Simulation summary

Within hybrid DFT (HSE06), W on Hf's site next to interstitial H in HfZrO4 (space group Pc) (polar orthorhombic phase, Hf and Zr in alternate (001) planes, charge +1, spin 1, about C1 symmetry, nucleus: H with 1 O at 0.97 Å, 1 W at 2.41 Å and 1 Zr at 2.41 Å, part of the defect, 2.41 Å from the atom with the most spin) is found to have a ¹H HFC Axx (principal value of smallest magnitude) of 0.93 MHz, a ¹H A-tensor principal component of second-largest magnitude of 1.12 MHz and a largest-magnitude eigenvalue of A(¹H) of 15.0 MHz.